rev-vdW-DF2 predicts that Rh(CH<sub>2</sub>CHCH<sub>2</sub>)* → Rh* + CH<sub>2</sub>CHCH<sub>2</sub>* on the Rh(100) surface (remark: an earlier saddle may be higher) has a Rh-C distance in the transition state (breaking bond) of 3.46 Å, a magnitude of the transition state's imaginary frequency (rigid slab) of 99 cm-1, a net Bader charge on the adsorbate in the transition state of -0.21 e and a zero-point correction to the forward barrier of -0.03 eV.